HSE06 on r2SCAN geometries run on low-density a-InGaZnO4 model with ρ = 5.24 g·cm⁻³, O atom (bonded to 1 In and 2 Ga; 3.67 Å from the defect) at an O vacancy holding two H (charge 0; as two H on metals; the missing O was bonded to 2 In and 1 Ga; nearest metals Ga at 1.8 Å, In at 2.3 Å, In at 2.4 Å, Ga at 3.2 Å and Ga at 3.4 Å) (remark: such values missed their lab check; a learned potential made the glass) finished: ¹⁷O quadrupole coupling constant (C_Q) = 5.33 MHz